crystal & space group & system & theory & electron affinity (EA) [eV] \\
\hline
beryllium diphosphide & P4$_1$2$_1$2 & (111) face, terminated by BeP$_2$ over 3 P, from the bulk band edges & hybrid DFT (HSE06) & 4.08 \\